When K_i in amorphous SrTiO3 (midgap Fermi level) is calculated with r²SCAN+rVV10 on r²SCAN geometries (remark: not checked against measurements; a learned potential made the glass), the energetically favoured charge state is 1 e. When Cu_i in amorphous MgSiO3 (midgap Fermi level) is calculated with HSE06 on r²SCAN geometries (remark: not checked against measurements; a learned potential made the glass), the energetically favoured charge state is 1 e. When interstitial Mo at the 90° Shockley partial in Si (Fd-3m) (Burgers vector 1/6⟨112⟩, line along ⟨110⟩, glide plane (111), core structure: glide set, with the double-period reconstruction, one defect per 15.4 Å of line) is calculated with HSE06 on r²SCAN geometries (remark: not checked against measurements), the most stable charge state at the dislocation core with the Fermi level at mid-gap is 0.00 e, the equilibrium charge state q in the bulk for E_F = E_VBM + E_g/2 is 0.00 e, the ε(+1/0) − E_VBM,bulk at the core is 0.31 eV and the charge transition level ε(+1/0) in the bulk, relative to the VBM is 0.31 eV. We ran HSE06 on r²SCAN geometries on Ti dopant on the Si sublattice at the C core of the 90° Shockley partial on the basal plane in SiC (P63mc, No. 186) (4H polytype, Burgers vector 1/3⟨1-100⟩, line along ⟨11-20⟩, glide plane (0001), core structure: glide set, with the double-period reconstruction, one defect per 12.3 Å of line) (remark: not checked against measurements) and found that its most stable charge state at the dislocation core with the Fermi level at mid-gap is 0.00 e, its equilibrium charge state q in the bulk for E_F = E_VBM + E_g/2 is 0.00 e, its ε(0/-2) − E_VBM,bulk at the core is 2.37 eV and its charge transition level ε(0/-1) in the bulk, relative to the VBM is 3.00 eV. When an extra Li atom in amorphous ZrSiO4 (Fermi level at mid-gap) is calculated with DD-PBE0 on r²SCAN geometries (remark: not checked against measurements; a learned potential made the glass), the energetically favoured charge state is 1 e. We ran r²SCAN on an extra Sr atom in organosilicate glass (SiCOH) with one methyl group to each Si (Fermi level at mid-gap) (remark: not checked against measurements; the glass is a bond-switching model) and found that its energetically favoured charge state is 2 e. We ran HSE06 on r²SCAN geometries on an additional Mg atom in F-doped silica glass (SiOF) with 7% F (midgap Fermi level) (remark: not checked against measurements; the glass is a bond-switching model) and found that its energetically favoured charge state is 2 e. We ran r²SCAN+rVV10 on r²SCAN geometries on an extra Na atom in amorphous In2O3 (Fermi level at mid-gap) (remark: not checked against measurements; a learned potential made the glass) and found that its energetically favoured charge state is 1 e. When an extra Al atom in hydrogenated amorphous silicon nitride (SiN:H) with 20% H (Fermi level at mid-gap) is calculated with DD-PBE0 on r²SCAN geometries (remark: not checked against measurements; the glass is a bond-switching model; the guest binds to a flaw of the glass in some cells), the energetically favoured charge state is 1 e. We ran PBEsol on r²SCAN geometries on an extra Sb atom in organosilicate glass (SiCOH) with CH2 as a quarter of its bridges (midgap Fermi level) (remark: not checked against measurements; the glass is a bond-switching model) and found that its energetically favoured charge state is 0.00 e. We ran PBEsol on r²SCAN geometries on an extra Na atom in organosilicate glass (SiCOH) with CH2 as a quarter of its bridges (midgap Fermi level) (remark: not checked against measurements; the glass is a bond-switching model) and found that its energetically favoured charge state is 1 e. We ran HSE06 on r²SCAN geometries on Cu_i in amorphous Y2O3 (midgap Fermi level) (remark: not checked against measurements; a learned potential made the glass) and found that its energetically favoured charge state is 1 e.